DFT results

* C6H4S4 (P21/c, monoclinic), at p = 1.5 GPa: r²SCAN+D3(BJ) (remark: without LO-TO splitting) top zone-centre optical mode 3237 cm-1